Simulation summary

Q: What does LDA give for an Al dopant on a Ge site (Al$_\text{Ge}$) in orthorhombic TiGeSi in F222, no. 22 (on 1 of 12 sublattice sites)?
A: The electronic DOS in a window of about ±0.4 eV centered on the Fermi energy is 0.400 states/eV per atom.

Task: estimate the r²SCAN result for Ba2Pd7Hg3O14 in C2/m.
Answer: electronic DOS in a window of about ±0.4 eV centered on the Fermi energy 0.152 states/eV per atom

Q: What does RPBE give for monoclinic TaNbC$_{2}$ in C2/m, no. 12?
A: The electronic DOS in a window of about ±0.4 eV centered on the Fermi energy is 0.325 states/eV per atom.

Task: estimate the GGA-PBE result for monoclinic TiNbAl$_{6}$ in C2/m, no. 12.
Answer: electronic DOS in a window of about ±0.4 eV centered on the Fermi energy 0.318 states/eV per atom